DFT results

ZnCdAt4 in P2221 (+1.8% shear strain between [010] and [001]) was studied in DFT-PBEsol, where its calculated band gap equals 1.5 eV.